Computed values

With r²SCAN with semicore states, we obtain for an O atom (bonded to 2 In and 1 Ga at 1.87 to 2.20 Å) in amorphous InGaZnO4 (cooled at 270 K/ps) (defect-free, quenched sample 2) (remark: such values missed their lab check; a learned potential made the glass) a quadrupole coupling C_Q of ¹⁷O of 6.03 MHz.